DFT results

Q: What does DFT-r2SCAN give for tetragonal ZnCs2F5 (P4/mmm, #123) ((001) in-plane biaxial strain of -1%) (remark: doubtful: the average over energy may be far from the value at the Fermi level itself, and can even change the other way)?
A: The density of states within about 0.2 eV of the Fermi energy is 0.859 states/eV per atom.

Q: What does AK13 give for monoclinic InY7O12 (Pm, #6) (remark: doubtful)?
A: The directionally averaged hole effective mass (harmonic mean) is 2.618 m_e.

Task: estimate the HSE12s result for SrZnSi (P63/mmc) (on the lattice of BaZnSi).
Answer: density of states within about 0.2 eV of the Fermi energy 0.193 states/eV per atom

Task: estimate the DFT-r2SCAN result for monoclinic PtPdMg2H8 (C2/m, #12).
Answer: atomic volume 9.3 Å^3/atom

Q: What does DFT-r2SCAN give for cubic Zn2Sc (Fd-3m, #227)?
A: The density of states within about 0.4 eV of the Fermi energy is 0.770 states/eV per atom, the polarization-averaged intraband plasma energy is 4.494 eV, the bulk resistivity × MFP, directional mean is 11.21 10⁻¹⁶ Ω m² and the total energy with respect to the P6/mmm structure is 20.62 meV per atom.

Task: estimate the rVV10+SOC result for cubic GaCuPtMg (F-43m, #216).
Answer: atomic volume 15.2 Å^3/atom

Q: What does Stillinger-Weber (force field) give for trigonal ZnCd3S3Te (P3m1, #156) ((0001) in-plane biaxial strain of -1.5%) (remark: without LO-TO splitting)?
A: The highest Γ-point phonon frequency is 441 cm⁻¹.

Task: estimate the TASK result for rhombohedral BaSiO3 (R-3m, #166) (-1.5% strain applied along the [1-100] axis).
Answer: computed E_gap 5.69 eV

Task: estimate the HISS result for monoclinic Ta4CO (C2/m, #12) (fixed Ta4CN cell).
Answer: density of states within about 0.2 eV of the Fermi energy 0.322 states/eV per atom

Task: estimate the r²SCAN+rVV10 result for tetragonal AgCoV4 (P4/mmm, #123) (fixed Ti4CoAg cell).
Answer: net magnetization 0.77 Bohr magnetons per atom

Task: estimate the DFT-PBEsol result for tetragonal GaNaFr2ClF5 (I4mm, #107) (remark: doubtful).
Answer: directionally averaged hole effective mass (harmonic mean) 0.984 m_e

Task: estimate the DFT-PBEsol result for tetragonal TaLaBa2O6 (I4/m, #87) (remark: without LO-TO splitting).
Answer: highest Γ-point phonon frequency 777 cm⁻¹

Q: What does PET-OMAD-S (machine-learned potential) give for monoclinic Sn2Cd2As3Sb (C2, #5)?
A: The polycrystalline shear modulus in the Voigt-Reuss-Hill approximation is 22.94 GPa, the Young's modulus E in the Hill approximation is 59.76 GPa, the polycrystalline Poisson's ratio ν (Hill average) is 0.303, the longitudinal sound speed in the polycrystalline material is 3.771 km/s, the vt (polycrystal) is 2.006 km/s and the θD from elastic constants is 216.1 K.

Task: estimate the r²SCAN+SOC result for tetragonal InMg2Y3 (P4/mmm, #123).
Answer: density of states within about 0.2 eV of the Fermi energy 0.908 states/eV per atom

Task: estimate the vdW-DF-C09 result for trigonal RuLiF6 (P312, #149).
Answer: net magnetization 0.38 Bohr magnetons per atom

Q: What does DFT-PBEsol give for hexagonal Al3AgLa3Ge2 (P-62m, #189)?
A: The c33 is 145.0 GPa, the c44 is 69.07 GPa, the polycrystalline Poisson's ratio ν (Hill average) is 0.293, the longitudinal sound speed in the polycrystalline material is 4.476 km/s, the vt (polycrystal) is 2.424 km/s and the θD from elastic constants is 285.1 K.

Q: What does DFT-HSE06 give for tetragonal Au2AgY (I4/mmm, #139)?
A: The density of states within about 0.2 eV of the Fermi energy is 0.440 states/eV per atom and the avg. Fermi velocity vF is 8.324 10⁵ m/s.

Q: What does r²SCAN+rVV10 give for rhombohedral Ba4N2HI (R-3m, #166) (remark: doubtful: it includes the strain energy of another functional's geometry)?
A: The E_form is -1.08 eV per atom.

Task: estimate the rVV10 result for WMo3Se8 (P-6m2) (+1.5% uniaxial strain along [11-20], other dimensions held) (remark: without LO-TO splitting).
Answer: highest Γ-point phonon frequency 328 cm⁻¹

Q: What does PET-OMat-S (machine-learned potential) give for monoclinic Ga4In3NAs6 (Cm, #8) (remark: without LO-TO splitting)?
A: The highest Γ-point phonon frequency is 501 cm⁻¹.

Task: estimate the DFT (LDA) result for tetragonal Bi2SnCd (I-42d, #122).
Answer: c33 53.15 GPa, c44 20.10 GPa, polycrystalline Poisson's ratio ν (Hill average) 0.335, longitudinal sound speed in the polycrystalline material 2.841 km/s, vt (polycrystal) 1.416 km/s and θD from elastic constants 143.2 K

Q: What does rVV10 give for Sn2TiS3Se3 (R3)?
A: The atomic volume is 24.4 Å^3/atom.

Task: estimate the DFT-PBEsol result for tetragonal Mn3V2Hf (P4/mmm, #123).
Answer: density of states within about 0.4 eV of the Fermi energy 0.668 states/eV per atom, electron spin polarization in an energy window around EF -14.82 %, maximum phonon frequency at Γ (simulation cell) 358.2 cm⁻¹ and maximum spin magnetic moment on a single atom 0.442 μB

Q: What does DFT-r2SCAN give for orthorhombic InSc3Hf5 (Fmm2, #42)?
A: The average nearest-neighbor distance around Hf (CN = 12) is 3.170 Å.

Task: estimate the OFR2 result for tetragonal InPt2W (P4/mmm, #123) (remark: doubtful).
Answer: avg. Fermi velocity vF 4.156 10⁵ m/s

Q: What does r²SCAN+D3(BJ) give for rhombohedral BSeF (R3m, #160) (remark: doubtful: two programs disagree under rev-vdW-DF2)?
A: The c lattice constant is 15.29 Å.

Task: estimate the PET-OMAD-S (machine-learned potential) result for orthorhombic AuK2P (Cmcm, #63) (remark: without LO-TO splitting).
Answer: highest Γ-point phonon frequency 315 cm⁻¹

Task: estimate the mBEEF result for trigonal RuMn2C6As6 (P-31m, #162).
Answer: maximum spin magnetic moment on a single atom 4.264 μB

Q: What does r²SCAN+D3(BJ)-ATM give for monoclinic Cs2HOCl (P2_1/m, #11) (fixed Rb2HOCl cell) (remark: without LO-TO splitting)?
A: The highest Γ-point phonon frequency is 3775 cm⁻¹.

Task: estimate the DFT-PBEsol result for AuAlS2 (C2) (remark: without LO-TO splitting).
Answer: highest Γ-point phonon frequency 454 cm⁻¹

Task: estimate the DFT-HSE06 result for BaPdO3 (P63/mmc) (remark: doubtful: it includes the strain energy of another functional's geometry).
Answer: E_form -1.48 eV per atom

Q: What does HSE12s give for cubic TaSc6SbO2 (Fm-3m, #225)?
A: The computed E_gap is 0.00 eV.